Q: What does r2SCAN give for tetragonal CoPt4 (I4/mmm)?
A: The r²SCAN-calculated μ_0M_s is 0.55 T, the anisotropy field μ0H_A (self-consistent r2SCAN) is 4.3 T, the upper bound on (BH)_max from self-consistent r2SCAN is 61 kJ/m³ and the hardness parameter κ from self-consistent r2SCAN calculations is 1.97.